Computed values

crystal; symmetry; system; theory; remark; result
TiSn3S8; R-3m, rhombohedral; -1% uniaxial strain along [1-100]; SevenNet-l3i5 (machine-learned potential); -; "energy difference ΔE with respect to the unstrained lattice 0.383 meV atom⁻¹; uniaxial stress σ (positive in tension) -0.524 GPa"
Pb2FeNbO6; P4/mmm; +1.5% biaxial strain in the (100) plane; DFT-PBEsol; -; volume 12.6 Å³ per atom
Ag3Co3Sn2; R-3m, rhombohedral; -; PET-OMat-S (machine-learned potential); -; elastic stiffness c44 16.61 GPa
D022 VNi3; -; -; DFT-PBE; doubtful: it includes the strain energy of another functional's geometry; heat of formation -0.23 eV atom⁻¹
TiPdSi2; Pmn21, orthorhombic; +1% uniaxial strain along [100]; DFT-PBE; -; calculated E_gap 0.00 eV
CsReS4; I41/amd, tetragonal; -; DFT-PBE; -; "cell length a 6.789 Å; unit-cell parameter c 18.98 Å; mass per unit volume 3.397 g/cm^3; average distance from each atom to its closest neighbor 2.437 Å"
MoSSe; -; two-dimensional structure, +1% biaxial strain in its plane; GFN1-xTB (tight binding); -; "energy difference ΔE with respect to the unstrained lattice 1.963 meV atom⁻¹; average in-plane stress σ2D (+ tensile, − compressive) 0.971 N/m"
InGa3Al2P2As4; P1, triclinic; +2% uniaxial strain along [100]; DFT-PBEsol; -; conduction-band effective mass 0.07 m₀